Simulation summary

crystal, system, theory, remark, shortest O-Rh distance [Å], Bader charge of the O solute [e], Voronoi volume of the O solute [Å³]
"interstitial O atom at the asymmetric Σ75 interface joining (3 -4 0) and (2 -11 10) faces of fcc Rh grains, 52.2° misorientation", "site no. 2 of 164 in order of increasing energy from a machine-learning potential, 0.92 solutes per nm²", r²SCAN, the solute changed the boundary's structure, 1.98, -0.87, 12.2